Calculated properties

r2SCAN run on LiSmSn (P63mc) finished: B0 = 55 GPa
r2SCAN run on CuIr₅La₈ (I4̄) finished: B0 = 65 GPa
r2SCAN run on Sr2Mg3Si4 (C2/m) finished: B0 = 56 GPa
r2SCAN run on Sc3MnGa2 (Cmmm) finished: B0 = 78 GPa